With LDA, we obtain for hexagonal K2Be2AsSb (P-6m2, #187) (remark: doubtful) a VRH shear modulus G of 32.45 GPa, an E_VRH of 78.30 GPa, a C11 of 120.3 GPa, a C12 of 32.71 GPa, a C13 of 13.28 GPa and a C33 of 65.08 GPa.
Calculations on VFe2Al (Fm-3m) with SevenNet-l3i5 (machine-learned potential) yield a VRH shear modulus G of 54.40 GPa, an E_VRH of 150.5 GPa, a C11 of 271.9 GPa, a C12 of 187.0 GPa, a C44 of 64.25 GPa and a VRH Poisson's ratio of 0.384.